Within r2SCAN+rVV10, layered hexagonal GaN alloyed with Dy (25% of the cation sublattice), flat layers imposed (cell and ions relaxed to zero stress, single Ga36Dy12N48 SQS cell) (remark: not checked against measurements) is found to have a ΔE relative to wurtzite of 321.5 meV per formula unit.
Ca-Si codoped zincblende AlN with 4.17% and 4.17% of the cations replaced, respectively (cell and ions relaxed to zero stress, single Al44Ca2Si2N48 SQS cell) was studied in DFT-LDA (remark: not checked against measurements), where its ΔE relative to wurtzite equals 59.6 meV per formula unit.
layered hexagonal (held flat) Al0.67Sc0.33N with O on 12.5% of the anion sites and compensating vacancies on 4.17% of the cation sites (stress-free, one quasi-random Al30Sc16N42O6 cell) was studied in HSE06 on r2SCAN+rVV10 geometries (remark: not checked against measurements), where its ΔE relative to wurtzite equals 84.1 meV per formula unit.
Within r2SCAN meta-GGA, cubic zinc-blende AlN with 8.33% of the cations substituted by Ga (cell and ions relaxed to zero stress, single Al44Ga4N48 SQS cell) (remark: not checked against measurements) is found to have a ΔE relative to wurtzite of 43.2 meV per formula unit.